1. H interstitial near the amorphous Al2O3/amorphous InGaZnO4 interface, distance to interface 1 = 4.5 Å, in a-InGaZnO4, CN(O) = 1 at q = +1, CN(Ga) = 1 at q = -1: DFT-HSE06 (remark: one site in one model; the H stays a proton, with its electrons on the stack's own atoms; this method missed its lab check) isotropic hyperfine coupling constant A_iso of the 69Ga nucleus with the most spin density, charge state 0 2808.0 MHz